HSE predicts that double perovskite LaMgNaO6W in C2/m has a theoretical Eg of 4.7 eV.
r2SCAN+rVV10 gives MgTe8Zn7 in F-43m a magnetic moment per atom of 0.0 Bohr magnetons per atom.
Boltzmann equation in r2SCAN+rVV10 gives SSiTe in P21/c (remark: relaxed again to an a axis 8% shorter than its try's) an off-diagonal fraction κOD/κL at room temperature (BTE, r2SCAN) of 3.00 % and an average frequency-normalised phonon broadening at room temperature at the r2SCAN level of 1.3 %.
r²SCAN predicts that the (10-10) surface plane of CoSnU in P-62m has a surface formation energy of 1.2 J m⁻².
Meep, on r2SCAN+U with the gap of HSE06 predicts that CrO6Pb3 in P21/m has a polarization extinction ratio (PER) of the wire grid at 248 nm of 20.9 dB and a WGP transmission T (λ = 248 nm) of 53 %.
r²SCAN gives K2Te2Zn in Ibam (temperature: 600, carriers: electrons, doping: 19) a best-to-worst-axis S²σ ratio at 600 K from AMSET, at the electron concentration that maximizes the best-axis S²σ of 14.7, a ZT at optimal n-type doping (T = 600 K, assumed κL) of 0.13, an electron deformation potential of 1.2 eV, a clamped-ion permittivity ε∞ used for AMSET transport calculations of 4.5, an AMSET input static dielectric constant ε0 of 8.3 and an effective energy of the polar optical phonons of 19 meV.
r²SCAN gives PbTeO3 in P41 a density ρ of 7.37 g/cm^3, a formation energy with respect to competing phases of -10 meV/atom and an atomization energy per atom of 3.94 eV atom⁻¹. When PbTeO3 (tetragonal) is measured, the density is 7.54 g/cm³ (calculated from X-ray cell).
r²SCAN predicts that GaGeO2 in R3m has a bulk elastic modulus of 56 GPa.
r²SCAN predicts that the (210) surface plane of AlFe8 in I4/mmm has a surface formation energy of 2.4 J m⁻².
HSE gives scheelite-type GeO4Zr a formation energy of -2.7 eV atom⁻¹.
r²SCAN predicts that NdNiGe2 in Cmcm has a V/N of 19 Å³ per atom.
DFT-LDA predicts that La4STe3 in R-3m has a G of 30 GPa and a modulus of elasticity in tension of 79 GPa.